formula; space group; system; method; remark; result
PbPd5Sb; P4/mmm, No. 123; -; HSE; -; density of states within about 0.2 eV of the Fermi energy 0.285 states/eV per atom
SrAu2Sn2; P4/nmm; -; N12; doubtful; density of states within about 0.2 eV of the Fermi energy 0.434 states/eV per atom
Sn2AgNi; P2_1/m, No. 11; -; v2-sregTM; -; density of states within about 0.2 eV of the Fermi energy 0.368 states/eV per atom
Mn2Ti; Fd-3m, No. 227; collinear uudd ordering; SCAN+rVV10; -; "density of states within about 0.2 eV of the Fermi energy 0.750 states/eV per atom; maximum spin magnetic moment on a single atom 1.718 Bohr magnetons"
RhIrW6; Pm-3, No. 200; -; HSE; -; density of states within about 0.2 eV of the Fermi energy 0.773 states/eV per atom
purple plague (Al2Au); Fm-3m, No. 225; (111) in-plane biaxial strain of +2%; BEEF-vdW; -; "density of states within about 0.2 eV of the Fermi energy 0.316 states/eV per atom; average electron speed at the Fermi level 10.51 10⁵ m/s; E_strained − E_unstrained 7.053 meV/atom; avg. in-plane stress (+ = tension) 3.312 GPa"
CuCoTi4; P4/mmm, No. 123; (110) in-plane biaxial strain of +1%; LDA (VWN); -; "density of states within about 0.2 eV of the Fermi energy 0.713 states/eV per atom; maximum spin magnetic moment on a single atom 0.000 Bohr magnetons"
Ir6Ti2B; Fm-3m, No. 225; -; GGA-PBEsol; -; density of states within about 0.2 eV of the Fermi energy 0.353 states/eV per atom
Ni7W; Fm-3m, No. 225; -; PBEsol+SOC; -; "density of states within about 0.2 eV of the Fermi energy 1.162 states/eV per atom; maximum spin magnetic moment on a single atom 0.269 Bohr magnetons; largest absolute orbital contribution to an atom's magnetic moment 0.033 Bohr magnetons"
Ti5Te4; I4/m, No. 87; (100)-plane biaxial strain: +1.6%, cell clamped out of plane; r²SCAN; -; "density of states within about 0.2 eV of the Fermi energy 0.771 states/eV per atom; E_strained − E_unstrained 4.083 meV/atom; avg. in-plane stress (+ = tension) 2.112 GPa"
Rh5Ge; C2/m; -; rSCAN; -; density of states within about 0.2 eV of the Fermi energy 1.131 states/eV per atom
CrMo2Zr2C5; R3m, No. 160; uniaxial [0001] strain of -1%; GGA-PBEsol; -; "density of states within about 0.2 eV of the Fermi energy 0.422 states/eV per atom; spin polarization near the Fermi level 29.96 %; maximum spin magnetic moment on a single atom 1.519 Bohr magnetons; E_strained − E_unstrained 1.237 meV/atom; σ (uniaxial, tension positive) -3.570 GPa"
PtRuP; F-43m, No. 216; -; WC; -; "density of states within about 0.2 eV of the Fermi energy 0.349 states/eV per atom; average electron speed at the Fermi level 8.340 10⁵ m/s"
WC-type ZrTe; -; -; GGA-PBEsol; -; "density of states within about 0.2 eV of the Fermi energy 0.156 states/eV per atom; average electron speed at the Fermi level 2.891 10⁵ m/s"
Ce2N2Cl5; Cmmm, No. 65; external pressure of 4 GPa; r²SCAN; doubtful; density of states within about 0.2 eV of the Fermi energy 0.824 states/eV per atom
Ta4W; I4/m; -; r2SCAN+SOC; -; density of states within about 0.2 eV of the Fermi energy 1.025 states/eV per atom
MnGa2Al6; P-62m; +1% uniaxial strain along [0001]; BLYP; -; density of states within about 0.2 eV of the Fermi energy 0.334 states/eV per atom
Nb3Rh; Pm-3n; -; HSEsol; -; density of states within about 0.2 eV of the Fermi energy 0.346 states/eV per atom
SnPdGd; P-62m, No. 189; -; MVS; -; "density of states within about 0.2 eV of the Fermi energy 0.316 states/eV per atom; spin polarization near the Fermi level 4.23 %; maximum spin magnetic moment on a single atom 6.845 Bohr magnetons"
Ni3AlZn2Ga; C2/m; -2.4% biaxial strain in the (010) plane; GGA-PBEsol; -; "density of states within about 0.2 eV of the Fermi energy 0.475 states/eV per atom; E_strained − E_unstrained 14.29 meV/atom; avg. in-plane stress (+ = tension) -7.574 GPa"
SnFe2; P6_3/mmc, No. 194; -; r²SCAN; -; "density of states within about 0.2 eV of the Fermi energy 0.693 states/eV per atom; spin polarization near the Fermi level -68.75 %; maximum spin magnetic moment on a single atom 2.731 Bohr magnetons"
Pt6Sr2Si; C2/m, No. 12; uniaxial [100] strain of +3%; GGA-PBEsol; -; "density of states within about 0.2 eV of the Fermi energy 0.334 states/eV per atom; E_strained − E_unstrained 7.801 meV/atom; σ (uniaxial, tension positive) 4.529 GPa"
PbHgSe; P3m1, No. 156; cell parameters taken from HgSnSe; OFR2; -; "density of states within about 0.2 eV of the Fermi energy 0.159 states/eV per atom; average electron speed at the Fermi level 6.739 10⁵ m/s"
Ni5Ir; C2/m, No. 12; uniaxial [001] strain of -0.8%; GGA-PBEsol; -; "density of states within about 0.2 eV of the Fermi energy 1.758 states/eV per atom; spin polarization near the Fermi level -30.53 %; maximum spin magnetic moment on a single atom 0.551 Bohr magnetons; E_strained − E_unstrained 0.717 meV/atom; σ (uniaxial, tension positive) -2.497 GPa"